[HSE06] tetragonal MgAg2TiSe4(100) slab [I-4], film thickness 8.9 Å: electron affinity = 4.51 eV
[MACE-MPA-0+D3(BJ) (machine-learned potential)] monoclinic WMoSSe3 [P2/m]: bulk modulus = 49 GPa